Calculated properties

Crystal & Case & Functional & Remark & Segregation energy from a substitutional site in bulk CoSi2 (negative if bound) [eV] \\
\hline
As substituting for Si at the Σ11 (113)[1-10] symmetric tilt grain boundary in fluorite CoSi2 & substituting on the most open Si site, one solute atom per 0.94 nm² & r²SCAN & not checked against measurements & -0.14 \\